Computed values

r2SCAN gives AgBi2Cu2In in P-4m2 a computed VBM–CBM gap of 0.00 eV.

HSE06+D3 predicts that an ultrathin sheet of PbSeTeZn has a computed VBM–CBM gap of 1.96 eV.

sX-LDA predicts that Al2SbAs in Cmmm (1 + 1 superlattice) has a computed VBM–CBM gap of 1.24 eV.

PBEsol gives GaRuSc in Imma a computed VBM–CBM gap of 0.00 eV.

PBEsol predicts that HfO2TiY6 in P4/mmm (1 + 1 superlattice) has a computed VBM–CBM gap of 0.00 eV.

HSE06 gives zincblende SiSn a computed VBM–CBM gap of 1.11 eV.

HSE06 gives Au3GaSe2Te2 in Cm (2 + 2 superlattice) a computed VBM–CBM gap of 0.00 eV.

WC gives IrRh3 in P63/mmc a computed VBM–CBM gap of 0.00 eV.

PBE0 predicts that CsAuHgTeSe in Pmma (2 + 2 superlattice) has a computed VBM–CBM gap of 2.56 eV.

PBEsol+DMFT predicts that NbSnAs in P4/nmm has a computed VBM–CBM gap of 0.00 eV.

HSE06 gives AsCuIn2S2 in I-4m2 a computed VBM–CBM gap of 0.66 eV.

HSE06 gives CoPtRuTa in Pmmm a computed VBM–CBM gap of 0.00 eV.